Within r2SCAN on r2SCAN+rVV10 geometries, an N atom (in a molecule with no bond to the surface; bonded to 2 C; accepting an H bond from O) of intact adsorbed imidazole on OH- and H-passivated Si(100)-2×1 (one of each per dimer, OH lining one side of the row and H the other) (adsorbate coverage of 0.85 per nm²) (remark: the surface is metastable, as it has a lower form) is found to have an initial-state Bader charge of N (no core hole) of -1.30 e, a Q_Bader of N (final state, incl. core-hole charge) of -1.16 e and an adsorbate's uptake of Bader electrons in response to core ionisation (overstates the charge transfer) of 0.12.

Within ωB97M-V/SMD//B3LYP-D4, the third transition state in the aqueous cleavage of the Hf-O bond of Hf(OH)3-OZr(OH)3 (a cluster model of doped or mixed HfO2) by H3PO4 (3 further explicit waters, etchant at 1 mol/L, a path on which the metal first binds the new group; at this point: Hf-O breaks) is found to have a WBI of the Hf–O bond to the leaving group of 0.13, an intrinsic atomic orbital partial charge on the central hafnium atom of 1.76 e and an intrinsic atomic orbital (IAO) charge of the departing oxygen of -0.68 e.

the reaction HCOOH* + Cl* → HCOO* + HCl* on Rh(211) precovered with 5.6 Cl per nm² (1.07 nm² of surface per periodic cell) was studied in rev-vdW-DF2 (remark: not checked against measurements), where its reaction energy relative to isolated adsorbed species, without coadsorbate interactions equals 0.37 eV.

Within binary-encounter-Bethe (BEB) theory on G0W0 levels//ωB97X-D3(BJ), gaseous InMeBr2 (name: dibromo(methyl)indium) (remark: not checked against measurements) is found to have a total electron-impact ionization cross section at 100 eV of 15.0 Å², a total electron-impact ionization cross section at 200 eV of 11.7 Å², a total electron-impact ionization cross section at 500 eV of 6.83 Å² and a total electron-impact ionization cross section at 1000 eV of 4.15 Å².

the reaction chd* → cyclo[CH2CHCHCHCHCH]* + H* on Ir(111) precovered with 2.9 PF3 per nm² (1.03 nm² cell, chd: 1,3-cyclohexadiene) was studied in optB88-vdW//rev-vdW-DF2 (remark: the same calculation in rev-vdW-DF2 missed its lab check on clean surfaces' barriers), where its forward activation barrier from the adsorbed reactant equals 0.70 eV and its TS energy shift, covered minus clean surface, gas-referenced equals 0.29 eV.

A surface Hf atom (bonded to 4 O and 2 F, and to F of the adsorbate; 0.9 Å below the adsorbate-free surface's top heavy atom) beside intact adsorbed SiF4 on monoclinic HfO2 with a fluorinated (001) face carrying bridging fluorine at an areal density of 7.6 nm⁻² (adsorbate coverage of 0.95 per nm²) was studied in r2SCAN+rVV10 (remark: one of several forms of this termination; the surface is metastable, as it has a lower form; at best metastable, as a reacted form is lower), where its shortest Hf–O bond length equals 1.92 Å, its largest bond length d(Hf–O) equals 2.36 Å, its shortest Hf–F bond length equals 2.10 Å, its largest bond length d(Hf–F) equals 2.16 Å and its Hf–F bond length to the adsorbate equals 2.28 Å.

Interstitial Ta (Ta(i)) in beta-Si3N4 (μ_tot(q = +1) = 2 μB, μ_tot(q = 0) = 1 μB) was studied in r2SCAN + one-dimensional multiphonon theory with HSE06 coupling (remark: other routes probably dominate; such values missed their lab check badly, and real capture can be far faster), where its direct multiphonon electron capture cross-section at room temperature, charge state +1 equals 3.7e-23 cm².

C substituting for O next to a vacancy on the O sublattice (C(O)–V(O)) in β-Ga2O3 (space group C2/m, No. 12) (O sites: CN = 3 to Ga, d_avg = 1.91 Å, and CN = 4 to Ga, d_avg = 2.01 Å, M = 0 μB (q = 0), 1 μB (q = -1)) was studied in HSE06 (remark: one charge is never the lowest (negative U); one vibration describes it poorly; from an extrapolated curve; such values missed their lab check), where its Huang–Rhys factor for lattice relaxation after the charge-state change 0 → -1, evaluated in charge state -1 equals 120.

Mn substituting for Si (Mn(Si)) in sinoite (Si2N2O) (charge -1, spin 2, about C1 symmetry, nucleus: O with 1 Si at 1.60 Å and 1 Mn at 1.81 Å, 1.81 Å from the atom with the most spin) was studied in HSE06, where its isotropic part of the ¹⁷O hyperfine tensor equals -1.82 MHz, its ¹⁷O anisotropic hfi parameter (A∥ − a)/2 equals 2.60 MHz, its ¹⁷O quadrupole coupling constant equals -3.51 MHz, its quadrupolar asymmetry parameter ηQ equals 0.32, its Voronoi spin population of the atom equals 0.077 electrons and its s-orbital spin population in the atom's PAW sphere equals 0.001 electrons.

A C atom (bonded to 2 H and 2 C; one of 2 alike) of intact adsorbed BuSH on adsorbate-free Co(0001) (adsorbate coverage of 1.19 per nm²) was studied in r2SCAN ΔSCF on r2SCAN+rVV10 geometries (remark: not checked against measurements; at best metastable, as a reacted form is lower; the hole is probably overscreened in this small cell), where its core-level C 1s binding-energy shift (relative to C bonded to 2 H and 2 C in gaseous BuSH, the lower in binding energy of 2 such, after adding the adsorbate-free surface's work function) equals -0.60 eV, its initial-state part of the C 1s shift (relative to C bonded to 2 H and 2 C in gaseous BuSH, the lower in binding energy of 2 such, after adding the adsorbate-free surface's work function) equals 1.05 eV and its final-state (screening) part of the C 1s shift (relative to C bonded to 2 H and 2 C in gaseous BuSH, the lower in binding energy of 2 such, after adding the adsorbate-free surface's work function) equals -1.65 eV.

Within HSE06-D3(BJ)//r2SCAN+rVV10, the etch step (*Ge)GeH2F + HF(g) → *GeH + GeH2F2(g) (HF breaking the last Ge-Ge back bond) on H-covered Ge(111) with one adatom bound to each topmost Ge (computational cell spanning 1.25 nm² in the surface plane) (remark: r2SCAN+rVV10 missed its lab check on barriers) is found to have an activation energy Ea with respect to the adsorbed reactant state of 1.93 eV, a transition state energy ETS referenced to the free reactants of 1.55 eV and a ΔE‡_rev (adsorbed products → TS) of 1.56 eV.

Interstitial K (K(i)) in Bi3 Sb1 Te6 (space group R-3m, No. 166) (alloy with ordered site occupancies, growth conditions best suited to forming the defect, μ_K − μ_K(elemental) = -2.13 eV) was studied in r2SCAN+rVV10 with HSE06 band edges + a hydrogenic model with r2SCAN's band mass (remark: a lower state may be missing; not converged with the cell's size; not checked against measurements), where its energy of formation for net charge 0 with the electron chemical potential at the VBM equals 1.70 eV.

Within DD-PBE0 on HSE06 geometries, Pd substituting for Al (Pd(Al)) in w-AlN (charge 0, spin 3/2, about C3v symmetry, nucleus: Al with 4 N at 1.89 to 1.91 Å, 4.98 Å from the atom with the most spin) is found to have an aluminum-27 nuclear quadrupole coupling eQV_zz/h of 2.46 MHz and a Voronoi spin population of the atom of 0.003 electrons.

Within PBEsol on r2SCAN geometries, interstitial Ni in amorphous SrTiO3 (charge 0 e, most stable site in each amorphous cell, cell-averaged) (remark: not checked against measurements; a learned potential made the glass) is found to have a solution energy referenced to bulk Ni of 1.43 eV and a solution energy relative to an isolated Ni atom of -4.03 eV.

Be on Ga's site next to interstitial Li in zinc-blende GaAs (space group F-43m) (charge 0, C3v symmetry, local vibrational mode: the 3rd highest of 4, 2-fold degenerate) was studied in r2SCAN (remark: may depend on the cell's size and k-points), where its harmonic isotope shift for ⁷Li → ⁶Li substitution at the defect Li site equals 19.8 1/cm.

Cu1 Pd1 (space group Pm-3m, No. 221) (stretched along [100], otherwise unconstrained) was studied in r2SCAN (remark: past the first instability in r2SCAN), where its dilatation at 7.5% applied strain in tension equals 0.5 %, its dilatation at 8.8% applied strain in tension equals 0.5 % and its dilatation at 10% applied strain in tension equals 0.5 %.

t-phase ZrO2 (space group P42/nmc) with 6.25 cation% Mg and 12.5 cation% Ta (fully relaxed Zr26Ta4Mg2O64 supercell, one special quasi-random structure) was studied in HSE06 on r2SCAN+rVV10 geometries (remark: not checked against measurements), where its highest occupied state relative to that of the ferroelectric Pca2_1 phase (anion alignment) equals -0.20 eV and its CBO with respect to the polar Pca21 phase, aligned at the anions equals -0.05 eV.

Within r2SCAN+rVV10, an S vacancy with added N near the interface of amorphous HfO2 on monolayer MoS2 (1.5 Å into the monolayer MoS2 from interface 1) (remark: one site in one model; not checked against measurements) is found to have a detachment energy of nitrogen as a free atom, with the charge state staying at 0 of 5.91 eV, a binding energy (positive if bound) relative to a free N atom, Fermi level at the VBM of monolayer MoS2 of 6.12 eV and a N binding energy vs. the free atom, positive when bound, EF at the 1L-MoS2 mid-gap of 6.10 eV.

Within RPBE, Al3 Nb1 (space group I4/mmm, No. 139) (D022 structure, [001] tensile loading, all other stress components relaxed to zero) (remark: the same calculation in r2SCAN missed its lab check; in r2SCAN an instability sets in before the peak) is found to have a theoretical tensile strength, taken at the first true-stress peak of 28.2 GPa.

Within PBEsol ΔSCF on r2SCAN+rVV10 geometries, a surface Zr atom (bonded to 5 O, and to C of the adsorbate; 1.0 Å below the adsorbate-free surface's top heavy atom) beside reacted CF2 (split into CF (on O and Zr) and F (on Zr)) on bare monoclinic ZrO2(-111) (coverage 0.75 per nm²) (remark: its lab check passed, but had no case like this; its calibration, in a metal, may not carry over; other products may be lower; less sure for a transition metal in a compound) is found to have an EB(Zr 3d5/2) (adsorbate-free surface E_vac = 0, calibrated to one experimental line) of 186.35 eV.

A metal with a share of the trapped electrons at an O vacancy holding one H (charge -1; with two electrons trapped on metals) in amorphous oxide with a metal composition of In:Ga:Zn = 1:1:2 was studied in HSE06 on r2SCAN geometries (remark: such values missed their lab check; a learned potential made the glass; some sites may ionize in a larger cell; some sites include a lasting rearrangement of the glass; most sites are probably less stable than at charge +1), where its arithmetic mean of the unsigned ⁷¹Ga quadrupole couplings C_Q (eQV_zz/h) at 12 such gallium sites equals 23.6 MHz, its minimum absolute ⁷¹Ga quadrupolar coupling constant C_Q among 12 sites where that atom is Ga equals 14.3 MHz, its largest magnitude of the ⁷¹Ga quadrupole coupling constant C_Q over 12 sites where the metal is Ga equals 33.7 MHz and its 1σ spread in the absolute ⁷¹Ga quadrupole coupling constant C_Q across 12 sites where the atom is Ga equals 6.0 MHz.

subsurface interstitial N under the Ru(10-11) surface (the most weakly bound atom of an adsorbed layer of 10.6 N atoms/nm² (7 per cell), with the others left on the surface, most stable site 2.15 to 4.3 Å deep) was studied in RPBE on rescaled rev-vdW-DF2 geometries (remark: the same calculation in rev-vdW-DF2 missed its lab check on pure metals; reference state: metastable, as a structure with two adatoms bonded lies lower), where its E − E(N on surface) equals 0.91 eV.

Within PBEsol ΔSCF on r2SCAN+rVV10 geometries, a C atom (in a molecule with no bond to the surface; bonded to N and 3 C; one of 2 alike) of intact adsorbed SiH2(NHtBu)2 on α-Al2O3 (0001) (hydroxylated, bridging OH: 15.3 nm⁻²) (adsorbate coverage of 0.73 per nm²) (remark: its lab check passed, but had no case like this) is found to have an EB(C 1s) (adsorbate-free surface E_vac = 0, calibrated to one experimental line) of 290.71 eV.

The band of the bend of OH bonded to two Zn (mixed with the bend of OH bonded to Ga and In; the lower in wavenumber of 2 such; one mode per cell) at the reacting site after the step O-SiH3* + H2O → O-SiH2(OH)* + H2 (earlier: SiH3(NiPr2) binds at O-H and loses NiPr2 as HNiPr2) on amorphous InGaZnO4 with 6.9 OH per nm² (1.2 nm² cell) was studied in rev-vdW-DF2 (remark: not checked against measurements; one small patch, and a learned potential made the glass; the product may have lower forms), where its infrared intensity per cell for polarization perpendicular to the surface equals 7.6 km/mol.

Within r2SCAN, an In atom (neighbours O at 2.11, 2.12, 2.14, 2.17 and 2.28 Å; nearest metal Ga at 3.11 Å; 4.2 Å from the defect) at an O vacancy with one H 2.3 Å away (charge 0; as H on metal; the missing O was bonded to 2 In and 1 Ga; the metals nearest to the vacant site are Ga at 1.7 Å, In at 1.8 Å, In at 2.5 Å, Ga at 2.9 Å and Zn at 3.1 Å) in amorphous In-Ga-Zn oxide (In:Ga:Zn = 2:3:1) (remark: a learned potential made the glass; this form is never the stable one in HSE06) is found to have a s-orbital spin population in the atom's PAW sphere of 0.002 electrons, a p spin population ρp inside the atom's PAW sphere of 0.002 electrons and a l = 2 spin population in the atom's PAW augmentation sphere of 0.000 electrons.

Within binary-encounter-Bethe (BEB) theory on G0W0 levels//ωB97X-D3(BJ), gaseous GaCp3 (name: tris(cyclopentadienyl)gallium) (remark: not checked against measurements) is found to have a total electron-impact ionization cross section at 10 eV of 1.52 Å², a total electron-impact ionization cross section at 12 eV of 3.73 Å², a total electron-impact ionization cross section at 15 eV of 8.36 Å², a total electron-impact ionization cross section at 20 eV of 16.9 Å², a total electron-impact ionization cross section at 30 eV of 29.1 Å² and a total electron-impact ionization cross section at 50 eV of 38.7 Å².

Within r2SCAN, a Si-on-C antisite defect next to a Si-on-C antisite defect (Si(C)–Si(C)) in 4H-SiC (global-minimum configuration found for each charge state) (remark: not checked against measurements) is found to have a transition level ε(2+/+) measured from the VBM of 0.48 eV, a shift per unit pressure of the (+2/+1) defect level measured from the valence band edge, ET − EV of 13 meV/GPa and a pressure coefficient of EC − ε(+2/+1) of -11 meV/GPa.

Within RPBE on r2SCAN geometries, interstitial Be (Be(i)) in Rh1 Si1 (space group Pnma, No. 62) (remark: not checked against measurements) is found to have a solution energy of Be relative to bulk Be of 0.25 eV.

An O atom (neighbours Ga at 1.93 Å (which has 5 O), In at 2.18 Å (6 O), In at 2.20 Å (6 O), In at 2.23 Å (5 O); 3.97 Å from the defect) at an O vacancy with one H 2.0 Å away (charge -1; as H on metal; the missing O was bonded to 3 In; the metals nearest to the vacant site are In at 1.7 Å, In at 1.7 Å, In at 2.2 Å, Ga at 3.6 Å and Ga at 3.6 Å) in amorphous In-Ga-Zn oxide (In:Ga:Zn = 3:1:2) was studied in LAK ΔSCF on r2SCAN geometries (remark: not checked against measurements; a learned potential made the glass; metals trap two of the electrons, and in HSE06 such forms are almost never as stable as charge +1; without the cell's charged background, about 0.2 eV higher per unit of positive charge), where its O 1s core-level binding energy shift relative to the O average in the defect-free film equals -0.37 eV.

A C atom (bonded to 1 O at 1.43 Å and 3 Si at 1.91 to 1.95 Å; 3.1 Å from the defect's centre; 0.8 Å into the 4H-SiC from the interface at the C face (000-1) of 4H-SiC) at interstitial H (charge +1; 0.1 Å into the amorphous SiO2 from the interface at the C face (000-1) of 4H-SiC) in a stack of nitrided 4H-SiC/SiO2 stack with (0001) and (000-1) interfaces was studied in PBEsol ΔSCF on HSE06 geometries (remark: atoms' shifts narrowly missed their lab check; one small model of the interface), where its ΔEB(C 1s) relative to the same atom in the defect-free system equals 0.52 eV, its initial-state term of ΔEB(C 1s) relative to the same atom in the defect-free model equals 0.55 eV and its final-state term of ΔEB(C 1s) relative to the same atom in the defect-free model equals -0.03 eV.

P at the Si site with added H near the SiO2/Si(001) interface, interface structure 3 (depth in Si = 0.3 Å, relative to interface 1) was studied in HISS (remark: one site in one model; one charge is only metastable; the passivant doesn't stay bonded at the defect; the same calculation in HSE06 missed its lab check), where its E(+2/+1) − EV, with EV of Si equals -0.12 eV, its E(+2/0) − EV, with EV of Si equals -0.37 eV and its E(+1/0) − EV, with EV of Si equals -0.61 eV.

An ordered monolayer of the carboxylic acid C11H5F17O2 (R-COOH → RCOO* + ½ H2, R = 1H,1H,2H,2H-perfluorodecyl) on bare Nb(110) substrate (3.72 molecules/nm², 2 per cell) was studied in rev-vdW-DF2 (remark: not checked against measurements; a carboxylate has bent over, and binds through its carbon too), where its energy change per molecule on reaction of the gas with the uncoated surface (negative if energy is released) equals -3.84 eV and its reaction energy per unit area relative to the uncoated surface and gas-phase molecules (negative = favorable) equals -14.3 eV/nm².